Calculations on Cd4Sn4PNAs6 [P1] with SevenNet-0+D3(BJ) (machine-learned potential) yield a G_VRH of 11.31 GPa, an E_Hill of 31.72 GPa, a Poisson's ratio from the Hill-averaged bulk and shear moduli of 0.402, a speed of sound (longitudinal, polycrystalline) of 3.493 km/s, an isotropic aggregate VS of 1.413 km/s and a Debye temperature from elastic wave velocities of 160.8 K.